Simulation summary

Calculations on antimony on the sulfur site (site 4 of 5) in Sn$_{3}$PtS$_{7}$Se in Cm (site fraction 1/14) with PET-OMat-S (machine-learned potential) yield a substitution energy of 1.35 eV.
Calculations on palladium on the titanium site in beta-Al$_{2}$TiO$_{5}$ in Cmcm (site fraction 1/6) with hybrid DFT (HSE06) yield a substitution energy of 9.85 eV.
Calculations on tellurium on the iodine site in NaICl$_{2}$ in R$\bar{3}$m (site fraction 1/7) with DFT-LDA (remark: doubtful: it includes the strain energy of another functional's geometry) yield a substitution energy of 1.39 eV.
With MS-B86bl, we obtain for gold on the copper site in UCu$_{2}$As$_{2}$ in P$\bar{3}$m1 (site fraction 1/12) (remark: doubtful: it includes the strain energy of another functional's geometry) a substitution energy of 0.19 eV.
With r²SCAN+SOC, we obtain for silicon on the gallium site in Sr$_{3}$TaGa$_{2}$O$_{9}$ in P$\bar{3}$m1 (site fraction 1/4) a substitution energy of -4.31 eV.
Calculations on F(O) in CsZn2BO3Cl2 in R32 (1 in 12) with SevenNet-l3i5+D3(BJ) (machine-learned potential) yield a substitution energy of 0.31 eV.
Calculations on Si substituting for Ga in ZrCu2Ga in Fm-3m (1 in 8) with rev-vdW-DF2 (remark: doubtful: it includes the strain energy of another functional's geometry) yield a substitution energy of 0.56 eV.
With MS0, we obtain for magnesium on the zinc site in zincblende ZnS (site fraction 1/16) (remark: doubtful: it includes the strain energy of another functional's geometry) a substitution energy of -1.49 eV.